DFT results

Y4RhCu3 in Pmm2 was studied in r2SCAN meta-GGA, where its V/N equals 21.5 Å3/atom.
Within HSE06 hybrid DFT, Li₂O₆PuY in R3̄, rhombohedral is found to have a calculated electronic band gap of 3.30 eV.
phospham in P2/c, monoclinic was studied in r2SCAN shifted to the HSE06 gap, where its RI (λ = 589 nm, ⊥ ab plane) equals 1.88, its refractive index n_b at 589 nm equals 1.90 and its refractive index along the a axis at 589 nm equals 1.93.
Bi₃Ga₃La₁₀ in P6̄2m, hexagonal was studied in r2SCAN meta-GGA, where its density of states at the Fermi level with spin-orbit coupling equals 0.87 per eV per atom.
CuNaNpSe₃ in Cmcm, orthorhombic was studied in r2SCAN shifted to the HSE06 gap, where its RI (long-wavelength limit) equals 2.67, its ion-clamped dielectric constant equals 7.11, its real refractive index (589 nm) equals 3.29, its Δn(λ → ∞) equals 0.356, its birefringence value (Δn) at λ = 589 nm equals 0.736 and its photon energy hν at the 1 per micron onset of direct absorption equals 1.90 eV.
Within r2SCAN+U, CoCr₂Fe₃O₂₄P₆ in R3, rhombohedral is found to have a site-resolved magnetic moment (Co) of -3.02 Bohr magnetons.
BaCaSi in P6̄2m, hexagonal was studied in r2SCAN meta-GGA, where its ε_2^inter(0.5 eV) equals 3.3, its ε_2^inter(0.75 eV) equals 3.4, its ε_2^inter(1 eV) equals 5.1, its ε_2^inter(1.25 eV) equals 12, its ε_2^inter(1.5 eV) equals 14 and its ε_2^inter(2 eV) equals 19.
BeRh in Pm3̄m, cubic was studied in r2SCAN meta-GGA, where its N_4d(E_F) of Rh in states/(eV·Rh atom) equals 1.02.
Within r2SCAN+rVV10, AcTeBr in Pnma is found to have a nearest-neighbour Ac–Br distance of 3.20 Å and a nearest-neighbour Ac–Te distance of 3.41 Å.
Within r2SCAN meta-GGA, the Mössbauer signal from 99Ru nuclei in Na₃O₅Ru in P3₁21, trigonal is found to have a chemical isomer shift of Ru relative to ruthenium metal of 0.67 mm/s, an eQV_zz(Ru) of 1.98 mm/s, an electric field gradient V_zz at Ru of 25.5 ×10²¹ V/m² and an asymmetry parameter η of the Ru EFG tensor of 0.72.
Within r2SCAN meta-GGA, H₆IrRbSr in F4̄3m, cubic is found to have a nearest-neighbour Ir–H distance of 1.68 Å, a nearest-neighbour Rb–H distance of 2.82 Å and a nearest-neighbour Sr–H distance of 2.82 Å.
Within r2SCAN meta-GGA, La₂SrZn₆ in P6/mmm, hexagonal is found to have a ρλ along the worst axis of 21.1 ×10⁻¹⁶ Ω m².
BaAgZnF7 in P21/c was studied in r2SCAN meta-GGA, where its electron occupation of the 4d subshell per silver atom equals 8.9, its silver 4d band centre (filled states only, valence band top at zero) equals -3.60 eV, its electron occupation of the 5p subshell per barium atom equals 6.0, its barium 5p band centre (filled states only, valence band top at zero) equals -9.30 eV, its electron occupation of the 3d subshell per zinc atom equals 9.9 and its zinc 3d band centre (filled states only, valence band top at zero) equals -3.02 eV.
Within r2SCAN meta-GGA, AgGaGe2O6 in C2/c is found to have a mean Bader charge on silver atoms of 0.70 e, a mean Bader charge on gallium atoms of 2.00 e, a mean Bader charge on germanium atoms of 2.54 e and a mean Bader charge on oxygen atoms of -1.29 e.
Within r2SCAN meta-GGA, YHf4N6 in Cmcm is found to have a ΔH_f of -1.97 eV/atom.
Gd₆Zn₂₃ in Fm3̄m, cubic was studied in r2SCAN meta-GGA, where its electronic density of states at the Fermi level N(E_F) equals 0.37 per eV per atom.